Crystal, Symmetry, Case, Theory, Remark, Result
alpha-Al2O3, -, "carbon at the oxygen position next to yttrium at the aluminum position (C(O)–Y(Al)), charge -1, spin 1/2, about C1 symmetry, nucleus: Al with 5 O at 1.85 to 2.04 Å and 1 C at 1.91 Å, 1.91 Å from the atom with the most spin", DD-PBE0 on HSE06 geometries, -, quadrupole coupling constant CQ(²⁷Al) -14.7 MHz; net spin within the atom's Voronoi cell 0.011 electrons
wurtzite AlN, P63mc, "Ge on Al's site next to Ge on Al's site, charge +1, spin 1/2, about Cs symmetry, nucleus: Al with 4 N at 1.88 to 1.90 Å, 3.16 Å from the atom with the most spin, mean of 2 alike", HSE06 hybrid DFT, this charge is never the stable one, quadrupole coupling constant CQ(²⁷Al) -2.20 MHz; η 0.83; net spin within the atom's Voronoi cell 0.009 electrons; net s-electron spin within the atom's projector augmented-wave sphere 0.001 electrons; net p-electron spin within the atom's projector augmented-wave sphere 0.002 electrons; d-orbital spin population in the atom's PAW sphere 0.002 electrons